First-principles data

Q: What does PBEsol give for δ-AuSn in P63/mmc, No. 194?
A: The electronic DOS in a window of about ±0.2 eV centered on the Fermi energy is 0.326 states/eV per atom, the Fermi-surface average of v_F is 11.49 10⁵ m/s, the Drude ħω_p (rms average over x, y and z) is 7.385 eV, the in-plane Drude plasma frequency is 7.612 eV, the c-axis Drude plasma frequency is 6.908 eV and the bulk resistivity × MFP, directional mean is 10.83 10⁻¹⁶ Ω m².

Task: estimate the optB88-vdW result for rhombohedral NiAl in R-3m, No. 166.
Answer: electronic DOS in a window of about ±0.2 eV centered on the Fermi energy 0.389 states/eV per atom and Fermi-surface average of v_F 6.573 10⁵ m/s

Task: estimate the PBEsol result for D022 TiAl3 in I4/mmm (+2% uniaxial strain along [110], other dimensions held).
Answer: electronic DOS in a window of about ±0.2 eV centered on the Fermi energy 0.461 states/eV per atom, Fermi-surface average of v_F 4.426 10⁵ m/s, Drude ħω_p (rms average over x, y and z) 4.176 eV, bulk resistivity × MFP, directional mean 14.35 10⁻¹⁶ Ω m², strain energy E_s 5.098 meV/atom and axial stress under uniaxial loading (tensile positive) 5.141 GPa

Task: estimate the LDA result for tetragonal PtAl5 in P4/mmm, No. 123.
Answer: electronic DOS in a window of about ±0.2 eV centered on the Fermi energy 0.394 states/eV per atom